Calculated properties

non-crystalline Al2O3 with 7.2 surface OH groups per square nanometer, MoCl5 adsorbed on a full inhibitor layer of ethanethiol (bound by EtSH + OH* → C2H5S* + H2O; 4.5 per nm²), 1.11 nm² supercell, gas pressure 10 Pa | transition-state theory on HSE06-D3(BJ)//r²SCAN+rVV10 (remark: not checked against measurements; one patch of a glass that a learned potential made; the slab has a lower form; with estimated vibrations) | base-10 logarithm of the equilibrium fractional coverage of the intact adsorbate at 400 °C, without reactions: -6.3
O_i in a-In-Ga-Zn-O (In:Ga:Zn = 3:1:1), site where it relaxes to a peroxide ion in the 0 charge state, one O coordinated to In at 2.11 and 2.11 Å, the other to Zn at 2.06 Å and In at 2.15 Å, Fermi level at the CBM, relative to ½O2 | HSE06 (relaxed in HSE06) (remark: a learned potential made the glass; not checked against measurements, and a related check on crystals missed; one site in one model; a lower form of another sort isn't counted) | E^f (q = -1): 0.54 eV
polar orthorhombic (Pca21) ZrO2 with Ba on 3.12% of the cation sites and compensating vacancies on 1.56% of the O sites, (001) film, -2% biaxial strain, one Zr31BaO63 SQS, lowest-barrier unconstrained switching path found, 32 f.u. | HSE06 on r²SCAN+rVV10 geometries (remark: not checked against measurements; the path passes a structure below both polar states) | transition-state energy for polarization switching, relative to the initial polar state: 29.1 meV per formula unit
interstitial O in amorphous Ga-Zn oxide (Ga:Zn = 2:1), charge -1, with O bonded to Ga at 1.81 Å, Ga at 1.93 Å, Ga at 2.01 Å | DFT (r2SCAN) (remark: a learned potential made the glass) | net Bader charge of that oxygen atom: -1.33 e
a-InGaZnO (In:Ga:Zn = 1:3:2), In atom (bonded to 5 O; 3.54 Å from the defect) at an O vacancy holding one H (charge -1; as H on metal; the missing O was bonded to 1 In and 2 Ga; nearest metals Ga at 1.5 Å, Ga at 1.7 Å, In at 2.7 Å, Zn at 3.1 Å and In at 3.5 Å) | HSE06 on r²SCAN geometries (remark: such values missed their lab check, which had only other elements; a learned potential made the glass; metals trap two of the electrons, and in HSE06 such forms are almost never as stable as charge +1) | ¹¹⁵In quadrupolar coupling constant C_Q: -224 MHz
Pt(111)/a-HfO2/Pt(111), model's 5 O atoms bonded to three Hf and one Pt in the amorphous HfO2 in a stack | PBEsol on r²SCAN geometries (remark: atoms' shifts narrowly missed their lab check; one small model of the interface; the stack has a lower, rebuilt form; the shift's zero is unsure by a few tenths of an eV) | avg. initial-state O 1s BE shift vs. the mean BE in a-HfO2, 3–5.5 Å from the metal: 0.82 eV | O 1s ΔBE (initial state, min) vs. the a-HfO2 average at 3–5.5 Å from the metal: 0.60 eV | maximum O 1s initial-state CLS with respect to the average line position 3–5.5 Å from the metal in a-HfO2: 1.12 eV
the bcc W(110) / about 7 Å of melt-quenched WO2 / bcc W(110) junction, the lowest in energy of 3 small samples, listed from the bottom up, close-packed rows parallel | r²SCAN + Landauer transport (remark: this method missed its lab check on sharp joins of pure metals; a learned potential made the glass; the film has reacted with the leads) | RA of the spin-up channel alone: 35.0 fΩ m² | spin-down areal resistance: 16.9 fΩ m²
GeHF⁺ formation from gaseous GeHFCl⁺ by neutral loss of Cl | ωB97M-V//ωB97X-D3(BJ) (remark: not checked against measurements) | 0 K dissociation energy: 3.75 eV
layered hexagonal (held flat) ZnO with Sr on 16.7% of the cation sites, stress-free, one quasi-random Zn40Sr8O48 cell | r²SCAN+rVV10 (remark: not checked against measurements) | cell length a: 3.520 Å | c lattice parameter: 4.639 Å
reaction MoCp(CO)2(NO)* → MoCp(CO)(NO)* + CO* on Mo(110) precovered with 1.7 (Cp) per nm², slab area 1.75 × 10⁻¹⁴ cm² per cell | r²SCAN+rVV10//rev-vdW-DF2 (remark: the same calculation in rev-vdW-DF2 missed its lab check on clean surfaces' barriers; the clean surface's value is doubtful) | transition-state energy relative to that on the clean surface, both referenced to the gas phase: -0.26 eV
otherwise H-covered Ge(001)-2×1, reaction C2H2(g) → C2H2* (addition to dangling bonds; one C atom bonds to each site) at the two atoms of one dimer (bare Ge and bare Ge), 2.56 nm² cell | HSE06-D3(BJ)//r²SCAN+rVV10 (remark: not checked against measurements) | E_ads before reaction (negative = bound): -0.53 eV | overall reaction energy, from the separated reactants to the product: -2.21 eV
AlMe2(OiPr) adsorbed on hydroxylated monoclinic HfO2(-111), with 2.3 terminal OH and 2.3 bridging OH per nm², coverage 0.76 × 10¹⁴ cm⁻², molecular state | r²SCAN+rVV10 | shortest C(adsorbate)-Hf(surface) bond length: 2.55 Å | shortest H(adsorbate)-Hf(surface) bond length: 2.29 Å | shortest O(adsorbate)-Hf(surface) bond length: 2.15 Å | shortest Al(adsorbate)-O(surface) bond length: 1.88 Å | largest Al-O bond length change, adsorbed minus free molecule: 0.182 Å | largest Al-C bond length change, adsorbed minus free molecule: 0.130 Å
tetragonal PbTiO3(001) thin film (space group P4mm) with platinum (001) top and bottom electrodes shorted together, 17 cation-containing layers, PbO facing the electrodes, film at -2% equibiaxial strain, face-centred cubic Pt strained into registry with it, atomically abrupt, monodomain | RPBE on r²SCAN+rVV10 geometries (remark: the same calculation in HSE06 missed its lab check) | electron Schottky barrier height with polarization pointing away from the interface: 1.36 eV | electron barrier Φ_e at the interface with positive bound polarization charge: 0.73 eV | hole Schottky barrier height with polarization pointing away from the interface: 0.45 eV | hole barrier Φ_h at the interface with positive bound polarization charge: 1.09 eV
Ta_Ti substitutional defect in amorphous Ti42C17N41, average over sites | PBEsol on r²SCAN geometries (remark: not checked against measurements; a learned potential made the glass; sites were chosen for an easy hop of the host's atom) | vacancy binding energy, E_b, with a neighbouring Ti vacancy (positive if attractive): 0.12 eV | migration energy for exchange with a neighbouring Ti vacancy: 1.92 eV | activation energy of the vacancy hop relative to that of Ti itself (difference in barriers minus vacancy binding): 0.42 eV
non-crystalline InGaZnO4 with 6.9 surface OH groups per square nanometer, reaction O-H* + Hf(NMe2)4 → O-Hf(NMe2)3* + HNMe2 (Hf(NMe2)4 = tetrakis(dimethylamido)hafnium), 1.16 nm² of surface per supercell | optB88-vdW//r²SCAN+rVV10 (remark: r2SCAN+rVV10 missed its lab check on barriers; a lower path may exist; a lower, reacted state exists; one patch of a glass that a learned potential made; the slab has a lower form) | reaction barrier from the adsorbed state: 0.83 eV
Hf0.5Zr0.5O2 on Si(001) with an interfacial SiO2 layer, O atom (bonded to 1 Zr at 2.01 Å and 2 Hf at 2.05 to 2.21 Å; 4.6 Å into the amorphous Hf0.5Zr0.5O2 from the SiO2/Hf0.5Zr0.5O2 interface nearest the channel's upper face) in a stack | r²SCAN ΔSCF on HSE06 geometries (remark: atoms' shifts narrowly missed their lab check; one small model of the interface; a final state kept from drawing electrons into an empty level; includes this model's interface dipole) | O 1s core-electron binding-energy shift ΔE_b against the interior average of the amorphous SiO2 on the top face of the channel: -1.18 eV
hexagonal La2O3 in P-3m1, Mg on La's site next to a vacancy of La, in the lowest form on its migration path | DFT (r2SCAN) (remark: the pair may not be bound; a rival form or path lies close; not checked against measurements) | lowest principal value of the force dipole tensor at defect charge q = -4, Fermi level at the top of the valence band (positive when it dilates the crystal): -0.6 eV | intermediate principal double-force moment of the defect (elastic dipole, positive = expansive), charge -4, Fermi level at the top of the valence band: 3.8 eV | largest elastic dipole eigenvalue at charge -4, Fermi energy at the valence-band maximum (positive if the lattice expands): 6.1 eV
indium zinc oxide (amorphous, 1 In per 5 Zn), pristine, quenched model 1 | r²SCAN ΔSCF (remark: such values missed their lab check; a learned potential made the glass) | shift in the average binding-energy separation (O 1s minus In 3d) with respect to crystalline In2O3: -0.05 eV | shift in the average binding-energy separation (O 1s minus Zn 2p) with respect to crystalline ZnO: -0.37 eV
WC in P-6m2, free-standing 1.26 nm thick (10-10) film, 10 atomic layers, unlike faces with the top one C-terminated | DFT (r2SCAN) (remark: magnetic here, unlike the bulk, perhaps spuriously) | relaxed d_1,2 (top layer = 1): 0.621 Å | relaxed d_2,3 (top layer = 1): 1.709 Å | relaxed d_3,4 (top layer = 1): 0.834 Å
ZnSe in F-43m, 30° Shockley partial, Burgers vector 1/6⟨112⟩, line along ⟨110⟩, glide plane (111), core structure: glide set, unreconstructed, dipole array with cores 19 Å apart | DFT (r2SCAN) (remark: not checked against measurements) | d_min(Zn-Se) at the Zn core: 2.36 Å | max. Zn-Se bond length, Zn core: 2.52 Å
H-terminated Si(111) with one H per top-layer Si atom, etch step (*Si)SiH(OH)2 + H2O(g) → *SiH + SiH(OH)3(g) (H2O breaking the last Si-Si back bond), periodic surface cell, 1.15 nm² in area | r²SCAN+rVV10 | ZPE(TS) − ZPE(adsorbed state): -0.03 eV | zero-point correction to the apparent activation barrier, measured from the separated reactants: 0.07 eV | ZPVE correction to the adsorption energy before reaction: 0.1 eV | ZPE(separated products) − ZPE(separated reactants): -0.01 eV
anatase titanium(IV) oxide in I4_1/amd, diffusion of Ti-site W via Ti vacancies, path: the lowest for long-range travel along one line, charge -2 | DFT-PBEsol (remark: not checked against measurements) | lowest principal value of the migration dipole tensor, P_saddle − ⟨P_ground⟩ with the ground state averaged over its orientations (positive when it dilates the lattice): -9.3 eV | intermediate principal component of the activation elastic dipole, saddle point minus orientation-averaged ground state (positive if it expands the crystal): -8.8 eV | maximum eigenvalue of the elastic dipole difference P_saddle − ⟨P_gs⟩, with ⟨ ⟩ the average over orientations (positive = expansive): 9.5 eV
gaseous ZnEt(nPr), name: ethyl(propyl)zinc | binary-encounter-Bethe (BEB) theory on Hartree-Fock orbitals with an ωB97M-V threshold (remark: not checked against measurements) | electron-impact TICS at 70 eV: 16.7 Å² | electron-impact TICS at 100 eV: 16.4 Å² | electron-impact TICS at 200 eV: 13.2 Å² | electron-impact TICS at 500 eV: 8.04 Å² | electron-impact TICS at 1000 eV: 4.99 Å²
rutile cell of 8 TiO2 formula units in which hafnium replaces 1 of the titanium atoms, commensurately strained (110) film on MoO2, single Cm domain at 0 K, indexed on the ideal rutile cell with a ≤ b, fixed-strain boundary conditions | r²SCAN+rVV10 with PBEsol's Born charges and ε∞ (remark: this method missed its lab check; for one orientation of the dopants; the cell is polar, so this may be a frozen ferroelectric's response; undoped rutile TiO2 comes out much too soft) | average static permittivity ⟨ε_s⟩: 58.8 | out-of-plane static dielectric constant: 72.8 | a-axis static dielectric constant: 52.2 | static ε_r along b: 52.2 | static dielectric tensor component ε_cc: 72.1